Computed values

amorphous HfO2 with 6.7 OH per 100 Å² of surface, reaction O-H* + HfCl4 → O-HfCl3* + HCl at a full inhibitor layer of CF3C2H4SH (bound by CF3C2H4SH + OH* → C3H4SF3* + H2O; 3.3 per nm²), less one molecule per cell,, 1.19 nm² cell, gas at 10 Pa by transition-state theory on r2SCAN+rVV10 (remark: not checked against measurements; one patch of a glass that a learned potential made; with estimated vibrations) => Arrhenius Ea of the reaction from the adsorbed state at 250 °C 0.87 eV, base-10 logarithm of the Arrhenius A factor for reaction from the adsorbed precursor state in s⁻¹ at 250 °C 13.1, log10 k_fwd (k_fwd in s⁻¹, adsorbed reactant) at 250 °C 4.7, log10(k_−1/s⁻¹) for the reverse step at 250 °C 11.4, Arrhenius activation energy for product desorption into the gas phase at 250 °C 0.24 eV, log10 of the frequency factor for desorption of the gaseous product in s⁻¹ at 250 °C 14.2
methylated amorphous SiO2 with 2.8 × 10¹⁴ Si-CH3/cm² and 1.4 × 10¹⁴ OH/cm² (SiOCH model), reaction O-H* + NiCp2 → O-Ni(C5H5)* + CpH (NiCp2 = bis(cyclopentadienyl)nickel), 1.45 nm² cell by r2SCAN+rVV10 (remark: this method missed its lab check on barriers; one patch of a glass that a learned potential made; the slab may have a lower form) => ETS − EIS, with the adsorbed state as initial state (IS) 0.88 eV, transition-state energy relative to the separated reactants 0.24 eV